Simulation summary

NpAs$_2$(100) slab (P4/nmm), t$_{film}$ = 7.8 Å
functional: DFT-LDA
magnetization M: 1.00 μB/atom

ZrScN$_2$(11$\bar{2}$0) slab (R$\bar{3}$m), t$_{film}$ = 11.2 Å
functional: HSE
calculated band-gap energy: 0.00 eV

rhombohedral BiAlO3 (R3c)
functional: WC
calculated largest eigenvalue gap in the neighborhood of the Fermi level: 2.973 eV
calculated energy of the lowest unoccupied state relative to the highest occupied state: 2.973 eV

monoclinic B2 Ba1 Mg1 O5 (C2)
functional: DSH
calculated largest eigenvalue gap in the neighborhood of the Fermi level: 8.509 eV
calculated energy of the lowest unoccupied state relative to the highest occupied state: 8.509 eV

ZnPt$_2$Y (P4/mmm), neutral yttrium vacancy defect, 32-atom supercell, referenced to the pure elements
functional: optB88-vdW
remark: doubtful: it includes the strain energy of another functional's geometry
formation enthalpy: 3.67 eV

K2NiF4-type CoK$_2$F$_4$(001) slab, t$_{film}$ = 6.5 Å
functional: MS-B86bl
magnetization M: 0.43 μB/atom

Sn$_4$NiPd$_2$ (R$\bar{3}$m), antimony at the tin position (7-fold site), sublattice concentration 1/16
functional: PET-OMAD-S (machine-learned potential)
substitution energy: 0.19 eV

InZrSc(10$\bar{1}$0) slab (P6$_3$/mmc), t$_{film}$ = 8.6 Å
functional: r²SCAN+D3(BJ)-ATM
calculated band-gap energy: 0.00 eV